compound	symmetry	method	E_form [eV per atom]
DyHCl2	P6_3/mmc	rev-vdW-DF2	-1.95